Simulation summary

Calculations on a Hf atom (bonded to 6 O at 2.04 to 2.22 Å; 5.2 Å from the defect's centre; at the interface) at an O vacancy with added N (charge +4; spin moment 1 μB; at the interface) in a stack of amorphous HfO2/amorphous InGa3Zn2O8 heterostructure with PBEsol ΔSCF on HSE06 geometries (remark: atoms' shifts narrowly missed their lab check; one small model of the interface; the mean of any spin-split line; includes a wider rearrangement of the stack; atoms move off their sites; the frozen core made Hf's shifts 21% too large in test molecules) yield a ΔEB(Hf 4f) relative to the same atom in the defect-free system of 0.84 eV.
With RPBE//rev-vdW-DF2, we obtain for the RuAl(100) surface reaction AlCl3* → AlCl2* + Cl* (Al-terminated slab, 14.9 at./nm² of preadsorbed Al) (supercell area of 1.07 nm²) (remark: the layer is metastable; the clean surface's value is doubtful) a change in transition-state energy from the clean surface, with both energies relative to the gas of 0.65 eV.
Calculations on the reaction Si2H6* → SiH3SiH2* + H* on Si-terminated PtSi(011) (axes b < a < c) precovered with 3.8 CH2CHCH2 per nm² (supercell area of 1.58 nm²) with r2SCAN+rVV10//rev-vdW-DF2 (remark: the same calculation in rev-vdW-DF2 missed its lab check on clean surfaces' barriers; the saddle has no imaginary mode on a rigid slab; the barrier may be too low, as DFT didn't follow the whole path; it binds differently on the clean surface) yield a change in transition-state energy from the clean surface, with both energies relative to the gas of 0.36 eV.
Calculations on a Ga atom (bonded to 4 O; 3.68 Å from the defect) at an O vacancy (charge +2; the missing O was bonded to 1 In and 2 Ga; nearest metals Ga at 2.4 Å, Ga at 2.6 Å, In at 2.6 Å, In at 3.0 Å and Ga at 3.1 Å) in amorphous In-Ga mixed oxide with a molar In-to-Ga ratio of 1:5 with r2SCAN (remark: not checked against measurements; a learned potential made the glass; includes a lasting rearrangement of the glass; without the cell's charged background, about 0.2 eV higher per unit of positive charge; with the core hole its sign may differ) yield a Ga 1s binding energy shift without final-state effects, relative to the Ga average in the defect-free film of -0.03 eV and a defect-induced initial-state shift in the Ga 1s binding energy of the same atom of -0.24 eV.
Calculations on the protolytic elimination of HCl from CrO2Cl2 + H2O2 to form CrO2(OOH)Cl in the gas phase with PW6B95-D3(BJ)//ωB97X-D3(BJ) (remark: the same calculation in ωB97M-V missed its lab check on activation energies) yield a ΔH‡(298 K) relative to separated reactants on the singlet surface of 70.4 kJ/mol.
Calculations on the point defect Ag(Al) in aluminum nitride (charge +1, spin 3/2, about C3v symmetry, nucleus: Ag with 4 N at 2.12 to 2.13 Å, part of the defect and with the most spin) with HSE06 (remark: transition-metal guests' couplings missed their lab check; the orbital term is left out, and may be large) yield a silver-107 anisotropic hyperfine interaction parameter b (with A∥ = a + 2b) of 0.60 MHz.
With optB86b-vdW on r2SCAN geometries, we obtain for Y on Ti's site in Ti5Si3 (space group P63/mcm) (the lowest of the inequivalent sites, rich limits set by the pure elements or spontaneous vacancies, ignoring other compounds) (remark: not checked against measurements) a defect formation energy of dissolved Y, Ti-rich chemical potentials, bulk Y reference of 0.74 eV and a defect formation energy of dissolved Y, Si-rich chemical potentials, bulk Y reference of -0.50 eV.
Calculations on CH3CH(CH3)OH adsorbed on Mo(110) precovered with 1.8 CH2CHCHCH2 per nm² (1.12 nm² cell) with optB88-vdW//rev-vdW-DF2 (remark: the same calculation in rev-vdW-DF2 missed its lab check on clean surfaces; the layer has a lower arrangement that the search missed) yield an adsorption energy E_ads (negative = bound) of -0.88 eV and a change in adsorption energy relative to the clean surface (positive = weaker binding) of 0.20 eV.